Computed values

At the rev-vdW-DF2//r2SCAN+rVV10 level, the reaction Zn(OH)* + F* → Zn vacancy + ZnF(OH)(g) at a top Zn atom (originally bonded to 4 F and 1 O) on fluorinated wurtzite ZnO(10-10), with 11.9 F per nm² (1.34 nm² cell) (remark: not checked against measurements; the surface is metastable, as it has a lower form) shows a desorption energy of the etch product of 2.51 eV.

At the RPBE//r2SCAN+rVV10 level, the reaction Al(HCOO)3* + 3 H* (on O) → Al vacancy holding 3 H + Al(HCOO)3(g) at a top Al atom (originally bonded to 3 O) on bare alpha-Al2O3(0001) (1.37 nm² cell) (remark: not checked against measurements) shows a desorption energy of the etch product of 4.10 eV.

At the r2SCAN+rVV10 level, the reaction Ga(NMe2)* + 2 F* → Ga vacancy + GaF2(NMe2)(g) at a top Ga atom (originally bonded to 5 F) on fivefold-coordinated site on GaF3(01-12) (2.01 nm² cell) (remark: not checked against measurements; a state may be metastable; a structure isn't fully relaxed; its electronic state is in doubt) shows a desorption energy of the etch product of 3.51 eV.

At the RPBE//r2SCAN+rVV10 level, the reaction Al(HCOO)* + 2 F* → AlF2(HCOO)(g) at the added Al atom (originally bonded to 5 F) on defective α-AlF3(01-12) surface with one AlF3 added as an ad-unit (1.92 nm² cell) (remark: not checked against measurements; a state may be metastable) shows a desorption energy of the etch product of 1.51 eV.

According to ωB97M-V//r2SCAN+rVV10, the reaction Hf(C2H5)3* + F* → Hf vacancy + HfF(C2H5)3(g) at a top Hf atom (originally bonded to already come out onto the surface, 6.3 Å from its site, and has 6 F) on fluorinated (-111) surface of monoclinic HfO2 with 18.3 F atoms per nm² (in a rebuilt form of the surface, 1.31 nm² cell) (remark: not checked against measurements; the surface has many rebuilt forms, and lower ones may exist; the surface is metastable, as it has a lower form) has a desorption energy of the etch product of 2.98 eV.

At the rev-vdW-DF2//r2SCAN+rVV10 level, the reaction Zr(PMe3)* + 4 F* → Zr vacancy + ZrF4(PMe3)(g) at a top Zr atom (originally bonded to 6 F) on β-ZrF4(-111) slab (1.80 nm² cell) (remark: not checked against measurements; a state may be metastable) shows a desorption energy of the etch product of 2.27 eV.

At the rev-vdW-DF2//r2SCAN+rVV10 level, the reaction Y(py)* + 3 F* → Y vacancy + YF3(py)(g) (py = pyridine) at a top Y atom (originally bonded to 8 F) on YF3(010) (1.66 nm² cell) (remark: not checked against measurements) shows a desorption energy of the etch product of 5.17 eV.

At the RPBE//r2SCAN+rVV10 level, the reaction CoCl2(TMEDA)* → CoCl2(TMEDA)(g) (TMEDA = tetramethylethylenediamine) at the added Co atom (originally bonded to 3 Co) on Co(0001) + adatom (1.31 nm² cell) (remark: not checked against measurements; a ligand lies nearer to the terrace than to the adatom; a state may be metastable) shows a desorption energy of the etch product of 0.75 eV.

According to ωB97M-V//r2SCAN+rVV10, the reaction HfCl* + 3 F* → Hf vacancy + HfF3Cl(g) at a top Hf atom (originally bonded to 6 F) on amorphous HfF4 (1.39 nm² cell) (remark: not checked against measurements; one site of one small amorphous model) has a desorption energy of the etch product of 3.06 eV.

According to RPBE//r2SCAN+rVV10, the reaction Zr(hfac)4* → Zr(hfac)4(g) at the added Zr atom (originally bonded to 6 F) on β-ZrF4(100) carrying one extra ZrF4 formula unit (1.54 nm² cell) (remark: not checked against measurements; a state may be metastable; crowded by its periodic images) has a desorption energy of the etch product of -2.95 eV.

According to r2SCAN+rVV10, the reaction Hf(NMe2)2* + 2 F* → Hf vacancy + HfF2(NMe2)2(g) at a top Hf atom (originally bonded to 5 F and 1 O) on amorphous HfO2 with 6.7 F per nm² (1.19 nm² cell) (remark: not checked against measurements; one patch of a glass that a learned potential made; the surface is metastable, as it has a lower form) has a desorption energy of the etch product of 5.00 eV.

According to r2SCAN+rVV10, the reaction Zn(acac)* + Cl* → Zn vacancy + ZnCl(acac)(g) at a top Zn atom (originally bonded to 4 Cl) on δ-phase ZnCl2(100) (1.82 nm² cell) (remark: not checked against measurements) has a desorption energy of the etch product of 2.29 eV.

According to RPBE//r2SCAN+rVV10, the reaction Al(CH3)* + 2 F* → Al vacancy + AlF2(CH3)(g) at a top Al atom (originally bonded to 4 F and 2 O) on amorphous AlOF (in a rebuilt form of the surface, 1.39 nm² cell) (remark: not checked against measurements; one site of one small amorphous model) has a desorption energy of the etch product of 2.39 eV.

At the ωB97M-V//r2SCAN+rVV10 level, the reaction Ni(py)2* + 2 Cl* → NiCl2(py)2(g) (py = pyridine) at the added Ni atom (originally bonded to 4 Cl) on (10-14) surface of NiCl2 with one extra NiCl2 unit (1.44 nm² cell) (remark: not checked against measurements; a structure isn't fully relaxed; another spin state is close in energy) shows a desorption energy of the etch product of 2.09 eV.

According to rev-vdW-DF2//r2SCAN+rVV10, the reaction GaCl2* + F* → Ga vacancy + GaFCl2(g) at a top Ga atom (originally bonded to 3 F and 2 O) on fluorinated β-Ga2O3(010) with 11.6 F/nm² (1.37 nm² cell) (remark: not checked against measurements; a state may be metastable; the surface is metastable, as it has a lower form) has a desorption energy of the etch product of 3.65 eV.

At the r2SCAN+rVV10 level, the reaction In(tfac)3* + 3 H* (on O) → In vacancy holding 3 H + In(tfac)3(g) (tfac = trifluoroacetylacetonate) at a top In atom (originally bonded to 5 O) on clean In2O3(111), bixbyite (D5_3) structure (1.78 nm² cell) (remark: not checked against measurements; a state may be metastable; crowded by its periodic images) shows a desorption energy of the etch product of 3.95 eV.